{"compound": "SiOH adsorbed on Si-terminated tetragonal MoSi2(112)", "method": "rev-vdW-DF2", "remark": "the surface itself rearranges", "shortest Si_ads–Si_surf distance [Å]": 2.35, "minimum adsorbate–surface Si–Mo distance [Å]": 2.65, "intra-adsorbate O–H bond length [Å]": 0.97, "intra-adsorbate O–Si bond length [Å]": 1.66}
{"compound": "SiF/C54-TiSi2(111) (Si-terminated, Si precoverage 8.8 nm⁻²)", "system": "1.36 nm² cell", "method": "rev-vdW-DF2", "shortest Si_ads–Si_surf distance [Å]": 2.44, "minimum adsorbate–surface Si–Ti distance [Å]": 2.89, "intra-adsorbate F–Si bond length [Å]": 1.62}
{"compound": "SiF2 adsorbed on bare NiSi(010), in the setting Pnma, whose b is the shortest axis", "system": "coverage 0.89 per nm², intact", "method": "rev-vdW-DF2", "remark": "the thin slab distorts; the surface is metastable, as it has a lower form; at best metastable, as a reacted form is lower in r2SCAN+rVV10", "d(Si_ads–Si_surf), shortest [Å]": 2.36}